Computed values

| Formula | Space group | Functional | Theoretical energy band gap [eV] |
|---|---|---|---|
| tetragonal BiAg2GaS4 | #82 | HSE12s | 2.2 |